DFT results

Crystal	Symmetry	Case	Theory	Remark	Binding energy E_b of the defect pair (negative for attraction) [eV]
triclinic Hf₁₃Re₂Te₁₀	P1	close pair	CHGNet 0.3.0 (machine-learned potential)	doubtful: it includes the strain energy of another functional's geometry	0.834